First-principles data

CaRe2O8 [P-3m1], on the lattice of CaMn2O8; r²SCAN+D3(BJ) (remark: doubtful); softest optical mode frequency at q = 0 (negative if unstable) 55.51 cm-1
Br2 Cl3 I1 Li6 [P1]; PET-OMat-S+D3(BJ) (machine-learned potential); GH 6.83 GPa; Young's modulus E in the Hill approximation 18.74 GPa; highest Γ-point phonon frequency of the simulation cell 404.3 cm-1; energy relative to the composition-weighted average of Li3BrI2 and Li3BrCl2 in their Imm2 forms 8.337 meV per atom; Poisson's ratio (Hill) 0.372; polycrystalline longitudinal elastic wave velocity vl 3.554 km/s